First-principles data

| compound | symmetry | system | method | remark | result |
|---|---|---|---|---|---|
| Cu2InAlS4 | I-4 | - | hybrid DFT (HSE06) | - | K_HSE06 73.5 GPa; shear modulus (HSE06) 31 GPa; Young's modulus calculated with HSE06 81 GPa |
| Th3GeSi | Cmmm | (311)-oriented surface | DFT (r2SCAN) | - | work function φ 3.16 eV |
| Sr3SiS4 | Pmmm | - | DFT (r2SCAN) | - | theoretical electronic band gap 1.28 eV |
| IrSc2 | Fd-3m | (311)-oriented surface | DFT (r2SCAN) | - | surface energy per unit area 1.60 J m-2 |
| RuNa2O3 | C2/m | - | DFT (r2SCAN) | - | modulus of rigidity 63 GPa; E 159 GPa |
| V2TiO4 | Fd-3m | - | r2SCAN+U+rVV10 | - | heat of formation -2.69 eV per atom |
| Cr5GaSe8 | C2/m | - | DFT (r2SCAN) | - | modulus of rigidity 28 GPa; E 71 GPa |
| AlFeY | Imma | - | DFT (r2SCAN) | - | modulus of rigidity 54.1 GPa; E 133 GPa |
| CuAgS | Pnma | - | HSE06+D3 | - | total magnetic moment per atom 0.00 μB per atom |
| AlFe3C | R-3m | - | DFT (r2SCAN) | - | modulus of rigidity 83 GPa; E 212 GPa |
| PtSm2Ge2 | C2/m | - | PBEsol+DMFT at 600 K with a fixed double counting, paramagnetic | 4f levels left out; 4f moments left out | gap in the paramagnetic DMFT spectral function 0.0 eV; DMFT mass enhancement 1/Z 1.01; Sommerfeld parameter γ per f.u. in dynamical mean-field theory (DMFT) 8.6 mJ/(mol K²); instantaneous on-site magnetic moment m_inst (DMFT) 0.948 μB; long-time μ_loc (DMFT) 0.04 μB |
| SnGaNi6 | P4/mmm | - | DFT (r2SCAN) | - | bulk modulus B_0 193 GPa |
| C15 W2Hf | Fd-3m | - | the RPA on the bulk modulus (on r2SCAN's orbitals) | - | B_RPA 231 GPa |
| InLi2O2F | Pmmn | - | the RPA on formation and cohesion (on r2SCAN's orbitals) | from fcc In | ACFDT-RPA formation energy -2.34 eV per atom |
| triclinic V2NiO6 | - | - | HSE06, on the structure from r2SCAN+U, of the electrons alone, at long wavelengths | - | refr. index 2.242; birefringence δ 0.175 |
| awaruite (Ni3Fe) | - | - | DFT (r2SCAN) | - | modulus of rigidity 105 GPa; E 270 GPa |
| Cr3Zn3O8 | R-3m | - | hybrid DFT (HSE06) | - | heat of formation -1.91 eV per atom |
| Zn5Fe6 | C2/m | double counting: fixed, bands: pbesol, kelvin: 600 | PBEsol+DMFT at 600 K with a fixed double counting, paramagnetic | - | gap in the paramagnetic DMFT spectral function 0.0 eV; largest long-lived local moment along one axis in paramagnetic DMFT 2.02 μB; maximum instantaneous local moment along a single axis (DMFT) 2.42 μB |
| In2ZnO4 | Imma | - | DFT (r2SCAN) | - | atomic volume 12.6 A^3/atom |
| Cu2TeS | P-4m2 | - | DFT (r2SCAN) | - | total magnetic moment per atom 0.00 μB per atom |
| CoCeSi3 | I4mm | - | DFT (r2SCAN) | - | total magnetic moment per atom 0.00 μB per atom |
| Fe2MnB4 | Immm | - | r2SCAN+rVV10 | - | largest atomic magnetic moment 2.38 μB; net magnetization 0.00 T; magnitude of the spin polarisation P at the Fermi energy 0.00 %; energetic preference for ferromagnetism over the lowest-lying alternative ordering -32 meV per magnetic atom |
| Fe15Mn2Sc2 | R-3m | - | DFT (r2SCAN) | - | atomic volume 13.4 A^3/atom |
| SnLi4Se4 | Pnma | - | r2SCAN+rVV10 | - | modulus of rigidity 13 GPa; E 34 GPa |